Simulation summary

ZrC [Fm-3m, #225], Sb impurity, chemical potentials bounded by the elemental phases or spontaneous vacancy formation, competing compounds not considered by PBEsol on r²SCAN geometries (remark: the same calculation in r2SCAN missed its lab check; this route is in doubt) => Q (V_Zr mechanism, equilibrium, Zr-rich, from the most stable site) 11.67 eV, Q (V_Zr mechanism, equilibrium, C-rich, from the most stable site) 9.15 eV